zinc-blende carborundum, Mo<sub>Si</sub> center, 3C polytype, charge +1, spin 1/2, about D2d symmetry, nucleus: Si with 4 C at 1.87 to 1.90 Å, 3.13 Å from the atom with the most spin, mean of 8 alike / HSE06 (remark: the isotropic part lacks core polarization) / ²⁹Si principal hyperfine coupling constant (smallest in magnitude): -34.2 MHz / intermediate-magnitude principal value of the ²⁹Si hyperfine tensor: -34.5 MHz / silicon-29 hyperfine interaction along the principal axis of strongest coupling: -42.6 MHz